Computed values

Task: estimate the PBE+D3(BJ) result for Ga₄TeSe₂S (No. 156).
Answer: lowest zone-centre optic mode frequency (negative when imaginary) 21.74 cm⁻¹

Q: What does PET-OMat-S (machine-learned potential) give for Ni₇Ge₂Si₂ (No. 156)?
A: The lowest zone-centre optic mode frequency (negative when imaginary) is 44.10 cm⁻¹.

Q: What does GGA-PBEsol give for HfZrN2F2 (P-4m2)?
A: The lowest zone-centre optic mode frequency (negative when imaginary) is 108.8 cm⁻¹ and the ε∞ (isotropic average) is 6.439.

Task: estimate the GGA-PBEsol result for TiNb₂TaC₄ (No. 10) (under uniaxial strain of +3.6% in the [010] direction, other dimensions fixed).
Answer: lowest zone-centre optic mode frequency (negative when imaginary) 116.1 cm⁻¹

Task: estimate the PET-OMat-S (machine-learned potential) result for Al₂CoCu (No. 123).
Answer: lowest zone-centre optic mode frequency (negative when imaginary) 148.6 cm⁻¹

Task: estimate the PET-MAD-S 1.6 (machine-learned potential) result for In2Ga3AlP6 (Cm).
Answer: lowest zone-centre optic mode frequency (negative when imaginary) 58.34 cm⁻¹

Task: estimate the GGA-PBE result for Pb2SSe (P3m1) (on the lattice of Hg2SSe).
Answer: lowest zone-centre optic mode frequency (negative when imaginary) -42.89 cm⁻¹

Task: estimate the PET-MAD-S 1.6 (machine-learned potential) result for In₆SbAs₂P₃ (No. 157) (+2% (0001) biaxial strain, out-of-plane dimension fixed).
Answer: lowest zone-centre optic mode frequency (negative when imaginary) 49.55 cm⁻¹

Task: estimate the PET-OMat-S (machine-learned potential) result for GaSc₄N₅ (No. 87) (lattice parameters set to InSc₄N₅ values).
Answer: lowest zone-centre optic mode frequency (negative when imaginary) -57.50 cm⁻¹

Task: estimate the r²SCAN result for Cd3GaC (Pm-3m).
Answer: lowest zone-centre optic mode frequency (negative when imaginary) -32.71 cm⁻¹

Task: estimate the PBE+D3(BJ) result for GdAlO3 (P3m1).
Answer: lowest zone-centre optic mode frequency (negative when imaginary) 126.6 cm⁻¹

Q: What does GFN1-xTB (tight binding) give for Ge₅Si₃ (No. 156) (external pressure of 2 GPa)?
A: The lowest zone-centre optic mode frequency (negative when imaginary) is 43.45 cm⁻¹.